* amorphous InGaZnO4 of low density (4.75 g/cm³), O atom (neighbours Ga at 1.81 Å (which has 4 O), Zn at 1.86 Å (3 O), In at 2.44 Å (4 O); 3.69 Å from the defect) at an O vacancy holding one H (charge -1; as H on metal; the missing O was bonded to 2 In and 1 Ga; nearest metals Ga at 1.7 Å, In at 2.6 Å, Ga at 3.2 Å, Zn at 3.3 Å and In at 3.5 Å): LAK on r2SCAN geometries (remark: such values missed their lab check; a learned potential made the glass; it may ionize in a larger cell; metals trap two of the electrons, and in HSE06 such forms are almost never as stable as charge +1) ¹⁷O QCC (C_Q) -5.99 MHz, quadrupole asymmetry parameter η 0.47